Simulation summary

formula	space group	theory	mean atomic volume [Å3/atom]
Hf$_{3}$Pb$_{2}$C$_{2}$	P$\bar{6}$m2	DFT-r2SCAN	18
LiTlO2	I41/amd	r2SCAN+rVV10	12
Ba$_{3}$PbSn$_{4}$O$_{12}$	P4mm	DFT-r2SCAN	14
U2Ni9Al	Immm	DFT-PBEsol	13